Simulation summary

Tersoff (force field) gives zinc-blende GaAs [F-43m] (-2.4% uniaxial strain along [110]) an E(ε) − E(0) of 4.282 meV/atom and a σ (uniaxial, tension positive) of -2.575 GPa.